First-principles data

Crystal, Symmetry, Case, Theory, Mean outward NN displacement Δr around the defect [Å], Maximum change in position of a host atom [Å]
HfNbCN, P4/mmm, "neutral Nb_Hf, 32 atoms/cell", PBE, 0.011, 0.029
ordered Mg0.25Zn0.75O, P-43m, "neutral V_Zn, 32 atoms/cell", PBE, 0.224, 0.226
ordered Ta0.5Nb0.5Al3, C2/m, "neutral V_Al (next to 8 Al, 2 Nb and 2 Ta), 24 atoms/cell", PBEsol, -0.027, 0.067
silver(III) oxide, Fdd2, "neutral V_O (2-fold site), 30 atoms/cell", PBEsol, -0.135, 0.167